DFT results

| formula | space group | system | functional | remark | result |
|---|---|---|---|---|---|
| loss of one Cl atom from adsorbed SiClN(CH3)2 to the surface, forming SiN(CH3)2* and Cl*, on Si-terminated TiSi2 (C54) (111) | - | - | RPBE//rev-vdW-DF2 | - | activation barrier relative to the adsorbed reactant 0.43 eV |
| diamond cubic silicon | - | Au_{Si}-C_{Si} pair, charge -1, spin 1, about C3v symmetry, nucleus: Si with 4 Si at 2.36 Å, 7.69 Å from the atom with the most spin, mean of 6 alike | r²SCAN on HSE06 geometries | the isotropic part lacks core polarization | Fermi-contact hyperfine coupling a for silicon-29 -4.86 MHz; axial spin-dipolar term b of the ²⁹Si A-tensor (A∥ = a_iso + 2b) -0.97 MHz |
| oxygen vacancy in amorphous Ga–Zn–O (Ga:Zn = 2:1) | - | - | HSE06 (relaxed in HSE06) | a learned potential made the glass; not checked against measurements; the RPA puts such levels lower in energy | standard deviation over samples of the +2/0 transition level, between each charge's most stable site 0.22 eV |
| molybdenum | Im-3m, No. 229 | decohesion between adjacent (211) planes, cleaved between atomic layers spaced 1.29 Å apart | DFT (r2SCAN) | - | decohesion energy without relaxation at a separation of 1.05 Å beyond the equilibrium interplanar spacing 3.338 J m⁻²; decohesion energy without relaxation at a separation of 1.4 Å beyond the equilibrium interplanar spacing 4.371 J m⁻²; decohesion energy without relaxation at a separation of 1.9 Å beyond the equilibrium interplanar spacing 5.354 J m⁻²; decohesion energy without relaxation at a separation of 2.6 Å beyond the equilibrium interplanar spacing 6.161 J m⁻²; decohesion energy without relaxation at a separation of 3.6 Å beyond the equilibrium interplanar spacing 6.667 J m⁻²; unrelaxed cleavage energy at full separation 6.905 J m⁻² |
| [Pt(NH3)2(OH)(H2O)]⁺ dissolved in water | - | singlet, square-planar structure | B3LYP-D4/C-PCM with 12 explicit outer waters | - | mean coordination bond length ⟨Pt–NH3⟩ 2.043 Å; mean platinum–oxygen distance for coordinated OH⁻ 2.053 Å; d_avg(Pt–OH₂) 2.092 Å; number of solute–outer water hydrogen bonds with the solute as donor 8; number of hydrogen bonds donated to the solute by outer-shell water molecules 3 |
| gas-phase oxidative addition of CH3OH to RhCl(CO)2 to form RhH(CH3O)Cl(CO)2 | - | - | CCSD(T)//ωB97X-D3(BJ) | the same calculation in ωB97M-V missed its lab check on activation energies; its basis overbinds saddles with such heavy atoms, so the barrier is probably too low | ΔH‡ (298 K, singlet path, vs. separated reactants) 65.2 kJ mol⁻¹ |
| model structure 3 for the SiO2-on-Si(001) system | - | O atom (bonded to 2 Si at 1.63 to 1.65 Å with an angle of 135°; 2.7 Å from the defect's centre; 1.2 Å into the amorphous SiO2 from the interface) at a Si dangling bond (backed by three Si, a centre of the Pb family) with N in place of the Si (charge 0; 1.1 Å into the Si from the interface) in a stack | PBEsol ΔSCF on HSE06 geometries | atoms' shifts narrowly missed their lab check; one small model of the interface | ΔEB(O 1s) relative to the same atom in the defect-free system 0.20 eV; initial-state component of the O 1s CLS vs. the same atom in the defect-free cell 0.14 eV; final-state (screening) contribution to the O 1s binding energy shift relative to the same atom in the defect-free structure 0.06 eV |
| conversion of adsorbed cyclopentadiene to surface-bound cyclopentadienyl and atomic hydrogen on the Co/Si-terminated (110) face of CoSi2 | - | - | harmonic transition-state theory on r²SCAN+rVV10//rev-vdW-DF2 | the same calculation in rev-vdW-DF2 missed its lab check on barriers | log10 of the forward rate constant in s⁻¹ at 200 °C 4.9; log10 of the forward rate constant in s⁻¹ at 300 °C 6.3; log10 of the forward rate constant in s⁻¹ at 400 °C 7.2; log10 of the site-normalized backward rate constant in s⁻¹ at unit coverages, 300 °C 7.3; reactive sticking coefficient at 300 °C (log10) 0.0 |
| NH3 adsorbed on Rh(111) precovered with 9.9 O per nm² | - | 1.01 nm² cell | rev-vdW-DF2 | the layer rearranges into a higher form than its reference, and a lower one may exist; the search may have missed a lower arrangement of the layer | q_ads (Bader) 0.26 e; work-function difference between the surface with and without the adsorbate -0.93 eV; highest harmonic wavenumber of the adsorbate 3410 1/cm |
| bare W(100) | - | one impact of a neutral 8 eV He atom, incident along the normal, on a line that passes 1.21 Å from W at the top and 1.58 Å from W at the top, slab at 0 K, depths below the host's highest atom, negative above it | r²SCAN molecular dynamics | one trajectory, not a mean | projectile depth at 0.7 fs -3.27 Å; projectile depth at 4 fs -2.62 Å; projectile depth at 7.4 fs -1.97 Å; projectile depth at 10.9 fs -1.33 Å; projectile depth at 16.1 fs -0.61 Å; projectile depth at 20.4 fs -0.45 Å |
| freestanding Hf0.5Zr0.5O2 membrane with (011) faces and 8 cation layers, derived from the polar oIII polymorph (Pca2_1) | - | polar c axis, layer-by-layer Hf/Zr ordering, OH⁻ and H⁺ adsorbed on the positive and negative faces respectively, each at 1 per 37 Å² | LDA on r²SCAN+rVV10 geometries | not checked against measurements; sensitive to the arrangement of H | E_vac at the face with positive polarisation charge referenced to E_vac at the face with negative polarisation charge 1.05 eV |
| the gas-phase dissociation SiCl2(AsH3) → SiCl2 + AsH3 | - | - | B2GP-PLYP-D3(BJ)//ωB97X-D3(BJ) | not checked against measurements | bond cleavage energy at 0 K 0.26 eV |
| iridium | Fm-3m, No. 225 | freestanding 3.08-nm-thick (100)-oriented thin film, number of atomic layers N = 16 | PBEsol on rescaled r²SCAN geometries | this method missed its lab check on elements' work functions | workfunction ϕ 5.69 eV |
| Mg on In's site near the interface of amorphous Al2O3 on bixbyite In2O3(001) | - | 3.8 Å into the bixbyite In2O3 from interface 1 | HISS | one site in one model; a metastable level in HSE06; the same calculation in HSE06 missed its lab check | EV-referenced ε(+1/0) of bixbyite In2O3 1.73 eV; EV-referenced ε(0/-1) of bixbyite In2O3 1.22 eV |
| InP (F-43m) with Bi on 1.56% of the P sites (3.1×10²⁰ cm⁻³) | - | periodic array of neutral dopants, at the undoped r2SCAN+rVV10 lattice, no spin-orbit coupling | TASK on r²SCAN geometries | not checked against measurements | calculated forbidden energy gap of the dopant-free host 1.814 eV; calculated HOMO–LUMO gap of the doped supercell over the sampled k-points 1.727 eV |
| amorphous In-Ga-Zn oxide (In:Ga:Zn = 5:1:6) | - | In atom (bonded to 5 O; 3.00 Å from the defect) at an O vacancy (charge +2; the missing O was bonded to 3 In; nearest metals In at 2.3 Å, In at 2.5 Å, In at 3.0 Å, In at 3.2 Å and In at 3.3 Å) | DFT (r2SCAN) | not checked against measurements; a learned potential made the glass; includes a lasting rearrangement of the glass; without the cell's charged background, about 0.2 eV higher per unit of positive charge; with the core hole its sign may differ | initial-state In 1s core-level binding energy shift relative to the In average in the defect-free film 0.05 eV; In 1s BE shift (initial state only, same atom, defective minus pristine) -0.14 eV |
| TMA/AlN(10-10) (clean surface) | - | intact molecule, surface coverage 1.08 nm^-2 | r²SCAN+rVV10 | at best metastable, as a reacted form is lower in r2SCAN+rVV10 | shortest adsorbate–surface C–Al distance 2.06 Å; shortest adsorbate–surface Al–N distance 1.89 Å; largest Δr(Al–C) upon adsorption 0.350 Å; largest Δr(C–H) upon adsorption 0.012 Å |
| amorphous InGaZnO4 of low density (4.75 g/cm³) | - | O atom (bonded to 3 In; 3.12 Å from the defect) at an O vacancy holding one H (charge +1; as H on metal; the missing O was bonded to 2 In, 1 Ga and 1 Zn; nearest metals Zn at 2.1 Å, Ga at 2.2 Å, In at 2.6 Å, In at 2.7 Å and Ga at 3.3 Å) | DFT (r2SCAN) | not checked against measurements; a learned potential made the glass; without the cell's charged background, about 0.2 eV higher per unit of positive charge; with the core hole its sign may differ | initial-state O 1s core-level binding energy shift relative to the O average in the defect-free film 0.17 eV; O 1s BE shift (initial state only, same atom, defective minus pristine) 0.25 eV |
| α-Al2O3 | R-3c | Fe on Al's site, neutral, 5 unpaired electrons | hybrid DFT (HSE06) | - | on-site spring constant k_min of iron in the most compliant direction 18.7 eV/Å²; on-site force constant of Fe along the intermediate principal axis 23.3 eV/Å²; largest eigenvalue of the on-site force-constant matrix of Fe 23.3 eV/Å² |
| tetragonal barium titanate | P4mm, No. 99 | Al_{Ti} defect | DFT (r2SCAN) | the perfect host is probably unstable at 0 K | Q_Bader(Al), q = +1 2.59 e; Q_Bader(Al), q = -1 2.58 e |
| surface reaction Al(N(CH3)2)2F(ads) → Al(N(CH3)2)2(ads) + F(ads) on IrAl(110) with mixed Al/Ir termination | - | - | rev-vdW-DF2 | this method missed its lab check | activation barrier relative to the adsorbed reactant 1.10 eV; transition-state energy referenced to the vapor-phase reactant -1.88 eV |
| α-cristobalite SiO2 cut along the (101) plane and hydroxylated to 4.9 Q³ Si–OH groups per nm² | - | etch step (*O)2GeF2 + H2O(g) → (*O)GeF2(OH) + *OH (H2O breaking the Ge-O back bond; once the site has reacted with 1 HF; Ge in place of the reacting Si atom), 1.63 nm² slab model | HSE06-D3(BJ)//r²SCAN+rVV10 with a ωB97M-V cluster correction | r2SCAN+rVV10 missed its lab check on barriers | reaction barrier measured from the adsorbed initial state 0.75 eV; E(TS) − E(separated reactants) 0.28 eV; activation energy of the reverse reaction 0.31 eV; effective barrier (largest energy rise from an earlier to a later state along the pathway) 0.75 eV |
| hafnium silicate | I41/amd, No. 141 | N_{O} defect, charge +2, spin 1/2, about C1 symmetry, nucleus: Si with 4 O at 1.60 to 1.77 Å, 2.57 Å from the atom with the most spin | r²SCAN on HSE06 geometries | a lower, rearranged state exists; the isotropic part lacks core polarization | Fermi-contact hyperfine coupling a for silicon-29 -25.5 MHz; axial spin-dipolar term b of the ²⁹Si A-tensor (A∥ = a_iso + 2b) -3.46 MHz |
| gaseous AlCl(NMe2)2 | - | name: chlorobis(dimethylamido)aluminium | r²SCAN-D4//ωB97X-D3(BJ) | not checked against measurements | first adiabatic ionization energy 7.57 eV; AEA 0.40 eV; first VDE of the corresponding monoanion 1.55 eV |